Compound  Functional  Remark  Result
V adatom on a free-standing 1T-PtS2 monolayer with a nearest-neighbour S divacancy across the layer, one vacancy in the top and one in the bottom face  RPBE on r²SCAN+rVV10 geometries  the same calculation in r2SCAN+rVV10 missed its lab check; may not be converged; the empty opening is metastable  energy relative to the free atom (at the transition state for passing through) -3.71 eV
one Pb atom on free-standing graphene with a six-atom hole (one ring) whose 6 rim atoms each carry one F  RPBE on r²SCAN+rVV10 geometries  the same calculation in r2SCAN+rVV10 missed its lab check  energy relative to the free atom (at the transition state for passing through) 0.77 eV; energy relative to an adatom on the pristine sheet (at the transition state for passing through) 0.74 eV
single Cs atom on suspended single-layer 1T-HfSe2 with one V_Se in the top face  RPBE on r²SCAN+rVV10 geometries  the same calculation in r2SCAN+rVV10 missed its lab check; may not be converged  energy relative to the free atom (at the transition state for passing through) 3.62 eV; energy relative to an adatom on the pristine sheet (at the transition state for passing through) 5.94 eV
one H atom on free-standing pristine monolayer 1H-WS2  r²SCAN+rVV10  r2SCAN+rVV10 missed the one such barrier measured; bonds of the sheet break open  energy relative to the free atom (at the transition state for passing through) 0.54 eV; energy relative to ½ H2 (at the transition state for passing through) 2.87 eV
one Re atom on suspended single-layer 1T-TiS2 with a closest-spaced pair of V_S, one per face  HSE06+rVV10 on r²SCAN+rVV10 geometries  the same calculation in r2SCAN+rVV10 missed its lab check; includes a lasting relaxation of the sheet; the empty opening is metastable  energy relative to the free atom (at the transition state for passing through) -3.43 eV; energy relative to an adatom on the pristine sheet (at the transition state for passing through) 0.86 eV
one Si atom on free-standing graphene with a four-atom hole (one C and its three neighbours)  r²SCAN+rVV10  not checked against measurements; roughly relaxed, and needn't be a minimum or a saddle  energy relative to the free atom (held at the neck of the widest channel) 0.14 eV
one Cd atom on free-standing graphene with a six-atom hole (one ring) whose 6 rim atoms each carry one F  rev-vdW-DF2 on r²SCAN+rVV10 geometries  the same calculation in r2SCAN+rVV10 missed its lab check  energy relative to the free atom (at the transition state for passing through) 2.98 eV; energy relative to an adatom on the pristine sheet (at the transition state for passing through) 3.12 eV